Simulation summary

When an O atom (bonded to 2 In and 2 Zn; 2.56 Å from the defect) at an O vacancy holding one H (charge +1; as H on metal; the missing O was bonded to 4 In; nearest metals In at 2.1 Å, In at 2.2 Å, In at 2.4 Å, In at 2.8 Å and Zn at 3.7 Å) in In-Zn-O in the amorphous phase (In:Zn at. ratio 2:1) is calculated with HSE06 on r2SCAN geometries (remark: such values missed their lab check; a learned potential made the glass; the structure isn't a minimum in HSE06), the C_Q(¹⁷O) is 3.31 MHz. We ran r²SCAN on an O atom (bonded to 2 Ga and 1 Zn; 2.91 Å from the defect) at an O vacancy (charge 0; the missing O was bonded to 1 Ga and 2 Zn; nearest metals Ga at 1.5 Å, Zn at 1.8 Å, Zn at 2.1 Å, Ga at 2.8 Å and Ga at 3.3 Å) in Ga-Zn-O in the amorphous phase (Ga:Zn at. ratio 1:1) (remark: such values missed their lab check; a learned potential made the glass; the sign means little, as η is near 1) and found that its C_Q(¹⁷O) is 4.32 MHz and its quadrupolar asymmetry parameter η$_{Q}$ is 0.90.